{"formula": "ordered Ge0.5Si2Sn0.5C2", "sg": "Cm, no. 8", "case": "neutral C-on-Si antisite (4-fold site), 30 atoms per supercell, pure elements as reference", "xc": "r²SCAN-L", "remark": "doubtful: it includes the strain energy of another functional's geometry", "formation energy [eV]": 3.80}
{"formula": "ordered Ag2Te0.5Se1.5S", "sg": "Cm, no. 8", "xc": "PET-OMat-S (machine-learned potential)", "elastic Debye temperature [K]": 191.5}
{"formula": "(110) BaCaZnIn surface", "sg": "F-43m, no. 216", "case": "8.3 Å thin film", "xc": "PBEsol", "surface energy [J/m²]": 0.58}
{"formula": "ZrPd14Au", "sg": "P4/mmm, no. 123", "case": "neutral Au-on-Pd antisite (site 5 of 5), 32-site supercell", "xc": "r2SCAN", "density of states within about 0.4 eV of the Fermi level [states/eV per atom]": 1.064}
{"formula": "V2RhC", "sg": "P63/mmc, no. 194", "xc": "HSE06", "density of states within about 0.2 eV of the Fermi level [states/eV per atom]": 0.537}
{"formula": "Ac2O3", "sg": "P-3m1, no. 164", "case": "neutral interstitial O, 30-atom supercell, Ac-rich conditions", "xc": "PBEsol", "formation energy [eV]": 5.80}
{"formula": "HfVGa", "case": "(100)-oriented film, thickness ≈ 9 Å, indices referred to the ordered cell", "xc": "r2SCAN", "calculated band gap [eV]": 0.00}
{"formula": "Ti4Cu3Ag3", "sg": "Amm2, no. 38", "xc": "r²SCAN+D3(BJ)-ATM", "remark": "not the ground state", "density of states within about 0.4 eV of the Fermi level [states/eV per atom]": 0.669, "spin polarisation near the Fermi level [%]": 4.29, "largest spin moment on one atom [μB]": 0.712}
{"formula": "(010) Ca2MgS3 surface", "sg": "Immm, no. 71", "case": "13.8 Å thin film", "xc": "HISS", "ionization energy [eV]": 5.92}
{"formula": "(11-20) CoPt3 surface", "sg": "R-3m, no. 166", "case": "4.1 Å thin film", "xc": "PBEsol+DMFT", "largest lasting moment of a d shell in the paramagnet [μB]": 1.849, "largest instantaneous moment of a d shell [μB]": 2.029}
{"formula": "TiNbW2Al12", "sg": "Pmmm, no. 47", "case": "neutral vacancy on the Al sublattice (site 1 of 6), 32-site supercell", "xc": "r2SCAN", "density of states within about 0.4 eV of the Fermi level [states/eV per atom]": 0.212}
{"formula": "HfGeSi2O8", "sg": "Immm, no. 71", "case": "neutral vacancy on the Si sublattice, 48-site supercell", "xc": "HSE06", "calculated widest gap near the Fermi level [eV]": 2.639, "calculated gap between filled and empty levels [eV]": 0.195, "largest spin moment on one atom [μB]": 0.682}
{"formula": "Zn3TeSe2", "sg": "I212121, no. 24", "xc": "HSE12", "median energy of the optical transitions [eV]": 5.322}
{"formula": "VO2(R)", "xc": "PBEsol+DMFT", "largest lasting moment of a d shell in the paramagnet [μB]": 0.650, "largest instantaneous moment of a d shell [μB]": 1.573}
{"formula": "VWGeSi3", "sg": "P4mm, no. 99", "case": "Ga replacing Ge, 1 of 4 replaced", "xc": "r²SCAN+rVV10", "density of states within about 0.4 eV of the Fermi level [states/eV per atom]": 0.322}
{"formula": "NiO2F", "sg": "C2221, no. 20", "xc": "r2SCAN", "lowest optical phonon at the zone centre (negative if imaginary) [cm⁻¹]": 147.0}
{"formula": "ordered PtS0.5Se1.5", "case": "neutral vacancy on the Pt sublattice (next to 2 S and 4 Se) in a sheet, 24-site supercell", "xc": "TM", "electron affinity [eV]": 4.88}
{"formula": "HfS", "sg": "I41md", "case": "(110) surface, 17.9 Å film", "xc": "HSE06", "electron affinity [eV]": 2.63}
{"formula": "CaZrP2", "case": "(11-20)-oriented film, film thickness ~9 Å, plane indexed on the ordered lattice, Cd replacing the outermost Ca atoms", "xc": "HSE12s+SOC", "ionization energy [eV]": 4.88}
{"formula": "IrRh4", "case": "(110)-oriented film, t_film ≈ 8 Å, surface ∥ parent {210}_cubic", "xc": "HSE06", "density of states within about 0.2 eV of the Fermi level [states/eV per atom]": 0.994}
{"formula": "Ca2Pt7GaP3", "sg": "I-4m2, no. 119", "case": "neutral Ga-on-Pt antisite (site 1 of 4), 26 atoms per supercell, pure elements as reference", "xc": "HSE06", "remark": "doubtful: it includes the strain energy of another functional's geometry", "formation energy [eV]": 1.16}
{"formula": "TiZnIn2", "sg": "P4/mmm, no. 123", "xc": "r2SCAN", "density of states within about 0.4 eV of the Fermi level [states/eV per atom]": 0.364}
{"formula": "chalcopyrite MgGeP2", "case": "Ca replacing Mg, 1 of 8 replaced", "xc": "PBEsol", "calculated widest gap near the Fermi level [eV]": 1.173, "calculated gap between filled and empty levels [eV]": 1.173, "expt.": "undoped MgGeP2 (sphalerite, F-43m): band gap = 2.0 eV"}
{"formula": "(110) MgScAu2 surface", "sg": "Fm-3m, no. 225", "case": "7.0 Å thin film", "xc": "HSE12s", "remark": "doubtful: it includes the strain energy of another functional's geometry", "surface energy [J/m²]": 1.10}
{"formula": "BaTi4O6", "sg": "P4/mmm, no. 123", "case": "neutral vacancy on the Ti sublattice (4-fold site), 33-site supercell", "xc": "HSE06", "density of states within about 0.4 eV of the Fermi level [states/eV per atom]": 0.221}
{"formula": "VZn2Ga", "sg": "P4/mmm, no. 123", "case": "neutral Zn-on-Ga antisite, 32-site supercell", "xc": "LDA", "density of states within about 0.4 eV of the Fermi level [states/eV per atom]": 0.411}
{"formula": "ScCr2AlS6", "sg": "R3, no. 146", "case": "Ga replacing Al, 1 of 4 replaced", "xc": "r²SCAN+rVV10", "net spin moment of the cell [μB]": 24, "largest spin moment on one atom [μB]": 2.886}
{"formula": "ZrFe3Ge2", "sg": "P63/mmc, no. 194", "case": "neutral interstitial Fe, 36-site supercell", "xc": "mBEEF", "density of states within about 0.4 eV of the Fermi level [states/eV per atom]": 0.584, "spin polarisation near the Fermi level [%]": -9.81, "net spin moment of the cell [μB]": 34.03, "largest spin moment on one atom [μB]": 2.788}
{"formula": "Pb6SbSnS8", "sg": "P1, no. 1", "case": "middle impurity pair", "xc": "WC", "remark": "doubtful: it includes the strain energy of another functional's geometry", "interaction energy of the pair (negative for attraction) [eV]": -0.021}
{"formula": "Zr6N5", "sg": "C2/m", "case": "(110) surface, 9.3 Å film", "xc": "HSE06", "work function [eV]": 3.29}
{"formula": "TiTaPt2Al4", "sg": "Pmm2, no. 25", "case": "neutral vacancy on the Ti sublattice, 32 atoms per supercell, pure elements as reference", "xc": "r2SCAN", "formation energy [eV]": 1.38}
{"formula": "kesterite Cu2ZnGeTe4", "case": "Ag replacing Zn, 1 of 5 replaced", "xc": "r2SCAN", "substitution energy [eV]": 0.93}